| formula | space group | system | method | remark | E_surf [J m⁻²] |
|---|---|---|---|---|---|
| Ba2AgF8 | Immm | (011) surface | r²SCAN | perhaps lowered by a distortion | 0.32 |
| ReWSi2(11-24) | No. 187 | - | r²SCAN | - | 2.72 |
| Li2SrO | P4/nmm | (112) surface | r²SCAN | - | 0.56 |
| Cu4Ge | I4/m | (100) surface | r²SCAN | - | 1.45 |
| ScCsP2Se6(0001) | No. 149 | a different cut | r²SCAN+rVV10 | perhaps lowered by a distortion | 0.44 |
| GaZn2O2N(11-20) | No. 160 | - | r²SCAN | - | 1.45 |
| ZrN | P63/mmc | (20-21) surface | r²SCAN | - | 2.17 |
| Tc2MoHf4ScO(113) | No. 123 | - | r²SCAN | perhaps lowered by a distortion | 2.45 |
| Pd2Ta(031) | No. 71 | - | r²SCAN+rVV10 | - | 2.60 |
| ThLa2O4Te(102) | No. 123 | - | r²SCAN+rVV10 | - | 0.91 |
| Sn3Ge5Si2O20(111) | No. 35 | - | r²SCAN | - | 1.00 |
| perovskite TiMnO3(121) | - | - | r²SCAN+U | - | 1.21 |
| Sn2Bi2O7(100) | No. 19 | - | r²SCAN | - | 1.00 |
| AgCl2(101) | No. 141 | - | r²SCAN+rVV10 | - | 0.22 |
| SnRb2Te4(11-1) | No. 14 | - | r²SCAN+rVV10 | - | 0.15 |
| P2Te2S(10-11) | No. 166 | - | r²SCAN+rVV10 | perhaps lowered by a distortion | 0.21 |
| β-Ir2PrSi2(104) | - | - | r²SCAN | - | 1.74 |
| Th3PoO8(0001) | No. 166 | - | r²SCAN | - | 0.83 |
| ZnGe4Te5(01-14) | No. 156 | - | r²SCAN | - | 0.26 |
| cubic inverse perovskite Ca3GeO(100) | - | - | r²SCAN+rVV10 | may be polar | 1.21 |
| RuTcY(011) | No. 46 | - | r²SCAN | - | 1.96 |
| Ga3Na2N3H2(11-20) | No. 160 | - | r²SCAN | - | 1.35 |
| Cs4Te3S3(101) | No. 1 | - | r²SCAN+rVV10 | - | 0.26 |
| Sn6ZnMg5Sb12(107) | No. 82 | - | r²SCAN | - | 0.54 |
| BPH6 | Pmn21 | (100) surface | r²SCAN+rVV10 | - | 0.11 |
| hexagonal La2O3(01-12) | - | - | r²SCAN | - | 0.87 |
| WSeS(11-28) | No. 187 | - | r²SCAN+rVV10 | - | 1.23 |
| RhPtAgO4(121) | No. 74 | - | r²SCAN | may be polar | 1.42 |
| NaLiMg2AlP3O12(110) | No. 45 | - | r²SCAN | - | 1.13 |
| GeTe2(101) | No. 122 | - | r²SCAN+rVV10 | may be polar | 0.48 |
| RbPbAt3 | R3c | (12-32) surface | r²SCAN+rVV10 | perhaps lowered by a distortion | 0.19 |
| La4As3 | I4/mmm | (110) surface | r²SCAN+rVV10 | - | 0.84 |